{"compound": "Bi2NiS5", "space_group": "P2/m", "method": "r²SCAN+rVV10", "remark": "the magnetic order is undecided", "maximum on-site magnetic moment [μB]": 1.34, "saturation magnetic polarisation Js [T]": 0.00, "abs(P(EF)) [%]": 0.00, "ferromagnetic stabilization energy relative to the lowest competing magnetic order [meV per magnetic atom]": -64}